First-principles data

At the WC level, FeMn2Hf3 in P4/mmm shows a density of states within about 0.2 eV of the Fermi level of 0.828 states/eV per atom, a spin polarisation near the Fermi level of -58.73 % and a largest spin moment on one atom of 0.833 μB.

According to r2SCAN+D3(BJ), a neutral vacancy on the S sublattice (V_S) (site 2 of 3) in Hf2S3Se in P21/m (calculated in a cell of 24 atoms) (remark: doubtful: the moment doesn't fit the electron count, so bands are partly filled on this k-mesh) has a theoretical widest gap near the Fermi level of 0.347 eV and a theoretical gap between filled and empty levels of 0.000 eV.

According to PET-OMat-S (machine-learned potential), a neutral vacancy on the Mo sublattice (V_Mo) (next to 8 Mo) in RuMo8 in I4/mmm (Ru-rich limit, 27-atom supercell) has a defect formation energy of 2.6 eV.

At the LDA level, PtNiSi4 in P4/mmm shows a theoretical band gap of 0.0 eV.

According to r2SCAN, Ga4InP2Sb3 in R3m has a lattice constant a of 4.213 Å, a lattice constant c of 51.62 Å, a density of 5.155 g/cm³, a mean distance to the nearest neighbour of 2.498 Å and a shortest distance between two atoms of 2.359 Å.

At the r2SCAN level, Al5Ga2N7 in C2/m shows a lattice constant a of 9.152 Å, a lattice constant b of 4.090 Å, a lattice constant c of 6.476 Å and a β of the conventional cell of 98.10 °.

According to r2SCAN+SOC, a neutral vacancy on the N sublattice (V_N) (next to 6 Ti) in Hf2Ti5C2N5 in P-1 (calculated in a cell of 28 atoms) has a density of states within about 0.4 eV of the Fermi level of 0.343 states/eV per atom.

According to GAM, a (001)-oriented slab of SnHfO4 (~10 Å thick, indexed on the ordered crystal's axes, outermost O replaced by Se) has an ionization energy of 6.2 eV.

According to r2SCAN, the (010) surface of ZrTi3N2 in Amm2 (10.4 Å film) has a work function of 3.6 eV.

At the LDA level, ZnIrMg6 in I4/mmm shows a bulk modulus of 60 GPa.

At the HSE06 level, the (110) surface of CaPtZn3 in Cmcm (10.3 Å film) shows a work function of 4.0 eV.

At the PBEsol level, a Cu dopant on an As site (Cu_As) in silver orthoarsenate in P-43n (substitution level 1/4) shows a density of states within about 0.4 eV of the Fermi level of 0.499 states/eV per atom, a spin polarisation near the Fermi level of -25.68 %, a net spin moment of the cell of 3.932 μB and a largest spin moment on one atom of 0.758 μB.

At the r2SCAN level, an AlGaTi(001) slab in I41/amd (12.0-Å-thick slab) shows a theoretical band gap of 0.0 eV.

At the PBEsol level, ZnPtSr in P-6m2 shows a density of states within about 0.2 eV of the Fermi level of 0.356 states/eV per atom, a mean Fermi velocity of 7.086 10⁵ m/s, a shear modulus (Hill average) of 24.15 GPa, a Young's modulus (Hill average) of 64.56 GPa, an elastic constant C11 of 124.2 GPa and an elastic constant C12 of 83.88 GPa.

At the r2SCAN level, the (010) surface of Sc3Sb2Te in C2/m (12.3 Å film) shows a surface energy of 1.2 J/m2.

According to HSE06, a Se dopant on a Pb site (Se_Pb) in α-lead(IV) oxide in Pbcn (substitution level 1/8) has a theoretical widest gap near the Fermi level of 1.234 eV and a theoretical gap between filled and empty levels of 1.234 eV. In the lab, undoped PbO2 (β, P42/mnm) shows an optical gap of 1.7 eV.

According to r2SCAN, a S dopant on a P site (S_P) (site 5 of 6) in Ga4P3As in Pm (substitution level 1/12) has a lattice constant a of 6.748 Å, a lattice constant b of 3.925 Å, a lattice constant c of 12.89 Å, a mean distance from the doped site to its 4 nearest neighbours of 2.471 Å and a change in volume per atom of 0.806 %.

At the PBEsol level, Tb2O2Te in I4/mmm shows a density of states within about 0.2 eV of the Fermi level of 3.238 states/eV per atom, a spin polarisation near the Fermi level of -100 % and a largest spin moment on one atom of 5.788 μB.

At the rev-vdW-DF2 level, a neutral H interstitial in Ba6RhSb2 in P31m (27-atom cell) shows a density of states within about 0.4 eV of the Fermi level of 0.792 states/eV per atom.

At the r2SCAN level, an O dopant on a F site (O_F) (site 2 of 6) in a sheet of Bi2ZnF12 (dopant: O, 8.33%) shows a theoretical widest gap near the Fermi level of 4.618 eV and a theoretical gap between filled and empty levels of 1.840 eV.

According to HSE06, a N dopant on an O site (N_O) in InRuBa2O6 in Fm-3m (substitution level 1/18) (remark: not the ground state) has a substitution energy of 4.2 eV.

At the r2SCAN+SOC level, an In2IrLa(001) slab in Cmcm (4.1-Å-thick slab) shows a density of states within about 0.2 eV of the Fermi level of 1.301 states/eV per atom.

At the r2SCAN level, the (110) surface of Mg5ZnGa4 in P4/mmm (9.3 Å film) shows a mean distance to the nearest neighbour of 2.867 Å, a distance between the film's outermost nuclei of 7.302 Å and a shortest distance between two atoms of 2.794 Å.

At the optPBE-vdW level, the (11-20) surface of Ga4AlAs4Sb in R3m (6.1 Å film) shows a theoretical band gap of 0.3 eV.